compound & symmetry & theory & remark & magnetic moment [Bohr magnetons per atom] & experiment \\
\hline
NaZnScF6 & R3, No. 146 & r2SCAN meta-GGA & - & 0.00 & - \\
copper chromium diselenide & R3m, No. 160 & DFT (PBE) & - & 0.00 & - \\
Bi2HfO4Br2 & I4/mmm, No. 139 & r2SCANh & - & 0.00 & - \\
Na2CdGe2S6 & Fdd2, No. 43 & r2SCAN+rVV10 & - & 0.00 & - \\
RhSeCl & P-3m1 & r2SCAN+rVV10 & - & 0.00 & - \\
Cs3V7O16 & R3m & r2SCAN+U & - & 0.23 & - \\
YbBeGe & P4/nmm & r2SCAN meta-GGA & - & 0.00 & - \\
SrNi2AlO6 & C2/m, No. 12 & r2SCAN meta-GGA & the magnetic order is undecided & 0.10 & - \\
Fe2VO4 & Fd-3m & r2SCAN meta-GGA & - & 1.00 & saturation moment per atom 0.103 μB (spinel, 4.2 K) \\
CaPdZnP2 & I-4m2 & r2SCAN meta-GGA & - & 0.00 & - \\
(CNCl)(CCl4) & P21/m, No. 11 & r2SCAN+rVV10 & - & 0.00 & - \\
Li8GeO6 & R-3 & r2SCAN meta-GGA & - & 0.00 & - \\